Computed values

Sn4Cd2Te5S (Cmmm) was studied in GGA-PBEsol (remark: doubtful: the cell and its end members may not have kept one structure), where its energy relative to the composition-weighted average of Sn2CdS3 and Sn2CdTe3 in their I4/mmm forms equals 26.69 meV atom⁻¹.